{"formula": "CaGaGe", "sg": "P6_3/mmc, no. 194", "xc": "WC", "D(E) averaged from about 0.4 eV below to about 0.4 eV above E_F [states/eV per atom]": 0.223}
{"formula": "PtSe8Sn2V", "sg": "P3m1, no. 156", "case": "+1.6% uniaxial strain parallel to [0001]", "xc": "r²SCAN+rVV10", "D(E) averaged from about 0.4 eV below to about 0.4 eV above E_F [states/eV per atom]": 0.258, "spin polarization ratio near the Fermi energy [%]": 66.07, "largest atomic spin magnetic moment [Bohr magnetons]": 1.639}
{"formula": "Fe3MnNi12", "sg": "P4/mmm, no. 123", "case": "same cell size and shape as MnPd3Ni12", "xc": "HISS", "D(E) averaged from about 0.4 eV below to about 0.4 eV above E_F [states/eV per atom]": 0.250, "spin polarization ratio near the Fermi energy [%]": -8.38, "largest atomic spin magnetic moment [Bohr magnetons]": 4.319}
{"formula": "Al2Co3Mn", "sg": "P-3m1, no. 164", "xc": "DFT (r2SCAN)", "D(E) averaged from about 0.4 eV below to about 0.4 eV above E_F [states/eV per atom]": 0.538, "spin polarization ratio near the Fermi energy [%]": 32.93, "largest atomic spin magnetic moment [Bohr magnetons]": 3.173}
{"formula": "CoCuSe4Sn", "sg": "Imma, no. 74", "case": "+1% biaxial strain parallel to (001)", "xc": "AM05", "D(E) averaged from about 0.4 eV below to about 0.4 eV above E_F [states/eV per atom]": 0.409}
{"formula": "InTe2", "sg": "Pa-3, no. 205", "xc": "rVV10", "D(E) averaged from about 0.4 eV below to about 0.4 eV above E_F [states/eV per atom]": 0.501, "energy difference ΔE with respect to the Cmcm phase [meV per atom]": 56.66}
{"formula": "W3NbS6Te2", "sg": "Imm2", "xc": "rev-vdW-DF2", "D(E) averaged from about 0.4 eV below to about 0.4 eV above E_F [states/eV per atom]": 0.334}
{"formula": "Mo2Se8SnZr", "sg": "P2/m, no. 10", "case": "P = 4 GPa", "xc": "GFN1-xTB (tight binding)", "D(E) averaged from about 0.4 eV below to about 0.4 eV above E_F [states/eV per atom]": 0.511}